r2SCAN meta-GGA gives a (112̄2)-oriented surface of Cd₂Dy in P6/mmm, #191 a vacuum work function of 3.54 eV.
r²SCAN, averaged at 300 K, over all directions predicts that BeCa₂N₂ in I4/mmm, #139 has a direction-averaged hole mass of 1.12 m0.
r2SCAN meta-GGA predicts that Ce₃Pt₄ in R3̄, #148 (remark: the magnetic order is undecided) has a maximum atomic magnetic moment μ_max of 0.86 μB, a μ0M of 0.22 T, a magnitude of the spin polarisation P at the Fermi energy of 62 % and an energy by which FM order is favored over the best competing order of 4 meV per magnetic atom.
r²SCAN+rVV10 gives Ge₂Te₃ in R3̄, #148 (temperature: 300) a lattice thermal conductivity along the most conductive direction at 300 K (dispersion-corrected r2SCAN) of 0.60 W m⁻¹ K⁻¹, a mean κ_lat at 300 K with no phonon–isotope scattering (r2SCAN phonon BTE) of 0.51 W m⁻¹ K⁻¹, a r2SCAN BTE 4ph share of heat-carrying phonon scattering at T = 300 K of 19.0 % and a phonon MFP at 50% of cumulative κL at 300 K from the Boltzmann transport equation with r2SCAN of 3.5 nm.